Compound; Space group; Theory; Result
RaAc2O4; Fd-3m; HSE; "computed E_g (direct) 3.83 eV; ρ 7.74 g/cm3; energy relative to competing phases 3 meV/atom"
BiMnO(BO3); Pnma; r2SCAN+U; B_0 63 GPa